Calculated properties

Q: What does r2SCAN+D3(BJ) give for a 2D sheet of monoclinic Mo2S2SeTe [Pm] (2 ML)?
A: The hole effective mass (harmonic mean over directions) is 3.160 m₀.

Task: estimate the DFT-r2SCAN result for Ga substituting for Ti in 1T-TiTe2 [P-3m1] (1 in 9).
Answer: N(E) within ~0.4 eV of EF 0.452 states/eV per atom

Task: estimate the HSE03 result for a (110) film of Ba2ZnIn (about 14 Å thick, with Sr for the outermost Ba).
Answer: N(E) within ~0.2 eV of EF 0.766 states/eV per atom

Task: estimate the DFT-r2SCAN result for the (110) surface plane of tetragonal MnTi2Zr [P4/mmm] (slab thickness = 6.4 Å).
Answer: N(E) within ~0.2 eV of EF 1.177 states/eV per atom

Task: estimate the DFT-PBEsol result for a neutral Cu vacancy (site 6 of 6) in Mg3Cu8In [Cm] (36-atom cell).
Answer: average outward displacement of the defect's nearest neighbors -0.035 angstrom and maximum host-atom displacement 0.067 angstrom

Task: estimate the r2SCAN+SOC result for the (010) surface plane of orthorhombic Pt2Ti [Immm] (slab thickness = 9.4 Å).
Answer: vacuum work function 4.54 eV

Task: estimate the DFT-PBEsol result for hexagonal GaY6Sb2 [P-62m].
Answer: average volume per atom 26.7 Å³ per atom

Task: estimate the DFT-PBEsol result for Fe9Se7S [F-43m] (remark: doubtful).
Answer: ΔHf -0.24 eV per atom

Q: What does DFT-r2SCAN give for a neutral Se vacancy (site 2 of 5) in TaW3Se5Te3 [P3m1] (48-atom cell) (remark: doubtful: the cells may differ in a second way, such as a distortion that only some of them made, so their differences needn't come from the stated change)?
A: The N(E) within ~0.4 eV of EF is 0.255 states/eV per atom.

In experiments on bulk Al2Cu (Al2Cu type, I4/mcm), the band gap is 0 eV (a metal, no gap).
Q: What does DFT-r2SCAN give for the (010) surface of Al2Cu [P21/m] (8.4 Å film)?
A: The theoretical energy gap is 0.00 eV.

Task: estimate the DFT-r2SCAN result for neutral V_O in orthorhombic AuLaOS [Cmme] (32 atoms per supercell).
Answer: average outward displacement of the defect's nearest neighbors 0.106 angstrom and maximum host-atom displacement 0.113 angstrom

Q: What does DFT-r2SCAN give for the (11-20) surface plane of trigonal Al2YbSi2 [P-3m1] (slab thickness = 8.3 Å)?
A: The surface energy is 1.13 J/m^2.

Q: What does DFT-PBEsol give for the (11-20) surface plane of trigonal AlGa2Ni2 [P-3m1] (slab thickness = 4.0 Å)?
A: The vacuum work function is 4.68 eV.

Task: estimate the SOGGA result for neutral Nb_Al (site 3 of 3) in orthorhombic Al5Co6Nb [Cmmm] (36 atoms per supercell).
Answer: N(E) within ~0.4 eV of EF 0.572 states/eV per atom, spin polarization near the Fermi level 25.17 %, net spin magnetisation per cell 7.745 Bohr magnetons and largest on-site spin moment 0.506 Bohr magnetons

Task: estimate the HSE06+D3(BJ) result for neutral V_S (site 1 of 2) in trigonal Zr3S4Se2 [P-3m1] (36 atoms per supercell) (remark: doubtful: the moment doesn't fit the electron count, so bands are partly filled on this k-mesh).
Answer: theoretical largest eigenvalue gap in the neighborhood of the Fermi level 0.355 eV, theoretical energy of the lowest unoccupied state relative to the highest occupied state 0.000 eV, net spin magnetisation per cell 1.5 Bohr magnetons and largest on-site spin moment 0.193 Bohr magnetons

Q: What does DFT-r2SCAN give for Al_Zn in cubic Zn2Ti3O [P4_132] (substitution level 1/8)?
A: The length of lattice vector a is 6.811 angstrom, the avg. dopant–NN distance (12 neighbors) is 2.772 angstrom and the atomic volume change ΔΩ/Ω0 is 0.483 %.